## NbAlN2 (11-20) (R-3m, #166), 5.8 Å thick film
LDA results
D(E) averaged from about 0.2 eV below to about 0.2 eV above E_F: 0.422 states/eV per atom

## V2CSi (11-20) (R-3m, #166), 7.2 Å thick film
PBEsol results
D(E) averaged from about 0.2 eV below to about 0.2 eV above E_F: 0.924 states/eV per atom

## TiSSe (P3m1)
r2SCAN results
D(E) averaged from about 0.2 eV below to about 0.2 eV above E_F: 0.177 states/eV per atom
Fermi velocity averaged over the Fermi surface: 3.547 10⁵ m/s

## AuNa2 (101) (I4/mcm, #140), 4.4 Å thick film
PBE+D4 results
D(E) averaged from about 0.2 eV below to about 0.2 eV above E_F: 0.371 states/eV per atom

## InTlLi5 (11-20) (R3m, #160), 6.8 Å thick film
WC results
remark: doubtful
D(E) averaged from about 0.2 eV below to about 0.2 eV above E_F: 0.494 states/eV per atom

## TaW2 (P-3m1, #164)
r2SCAN results
D(E) averaged from about 0.2 eV below to about 0.2 eV above E_F: 0.435 states/eV per atom
Fermi velocity averaged over the Fermi surface: 7.262 10⁵ m/s

## CuCo (P-3m1, #164)
PBE results
D(E) averaged from about 0.2 eV below to about 0.2 eV above E_F: 0.559 states/eV per atom
Fermi velocity averaged over the Fermi surface: 4.633 10⁵ m/s
spin polarization near the Fermi level: -45.59 %
largest single-site spin moment (m_max): 1.598 μB

## Li, (0001) film, roughly 10 angstroms thick
r2SCAN results
D(E) averaged from about 0.2 eV below to about 0.2 eV above E_F: 0.476 states/eV per atom

## AlPt, (110) film, around 13 angstroms thick, outermost aluminum swapped out for gallium
LDA results
D(E) averaged from about 0.2 eV below to about 0.2 eV above E_F: 0.382 states/eV per atom

## Mg3Au (P63/mmc), (0001) surface, 8.5 Å film
AM05 results
D(E) averaged from about 0.2 eV below to about 0.2 eV above E_F: 0.390 states/eV per atom

## HfC, (001) film, around 12 angstroms thick, outermost hafnium swapped out for zirconium
r2SCAN results
D(E) averaged from about 0.2 eV below to about 0.2 eV above E_F: 0.132 states/eV per atom

## AuCu3-type Pd3Mg
PBE results
D(E) averaged from about 0.2 eV below to about 0.2 eV above E_F: 0.982 states/eV per atom
Fermi velocity averaged over the Fermi surface: 3.577 10⁵ m/s

## CuAg2Co (110) (P4mm, #99), 7.7 Å thick film
PBE results
D(E) averaged from about 0.2 eV below to about 0.2 eV above E_F: 0.704 states/eV per atom
spin polarization near the Fermi level: -62.09 %
largest single-site spin moment (m_max): 1.733 μB

## Al2CuNi (110) (P4/mmm, #123), 6.2 Å thick film
PBE results
D(E) averaged from about 0.2 eV below to about 0.2 eV above E_F: 0.427 states/eV per atom

## ZrSeTe (P3m1, #156), sheet, 2 layers thick
BLYP results
D(E) averaged from about 0.2 eV below to about 0.2 eV above E_F: 0.244 states/eV per atom

## MgZn (Pmmn)
PBE results
D(E) averaged from about 0.2 eV below to about 0.2 eV above E_F: 0.308 states/eV per atom
Fermi velocity averaged over the Fermi surface: 10.08 10⁵ m/s

## TiZrSe4 (P2/m, #10), sheet, 3 layers thick
LDA results
remark: doubtful
D(E) averaged from about 0.2 eV below to about 0.2 eV above E_F: 0.206 states/eV per atom

## TaHfSe4 (P2/m, #10), sheet, 4 layers thick
PBEsol results
remark: doubtful: the k-mesh, or the interpolation on it, may be too coarse
D(E) averaged from about 0.2 eV below to about 0.2 eV above E_F: 0.389 states/eV per atom

## Ni2GeNb (100) (Pmmn, #59), 4.0 Å thick film
PBE results
D(E) averaged from about 0.2 eV below to about 0.2 eV above E_F: 1.080 states/eV per atom

## Rb2SbCl6 (111) (Fm-3m, #225), 11.7 Å thick film
PBEsol results
D(E) averaged from about 0.2 eV below to about 0.2 eV above E_F: 0.375 states/eV per atom

## hcp Ru (P6_3/mmc, #194)
PBEsol results
D(E) averaged from about 0.2 eV below to about 0.2 eV above E_F: 0.770 states/eV per atom

## FeB-type HfSi (Pnma)
PBE results
D(E) averaged from about 0.2 eV below to about 0.2 eV above E_F: 0.221 states/eV per atom

## NbTi2ZrN4 (11-20) (R3m, #160), 7.7 Å thick film
r2SCAN results
D(E) averaged from about 0.2 eV below to about 0.2 eV above E_F: 0.468 states/eV per atom

## Ga2BAsSb2 (Imm2, #44)
PBEsol results
D(E) averaged from about 0.2 eV below to about 0.2 eV above E_F: 0.077 states/eV per atom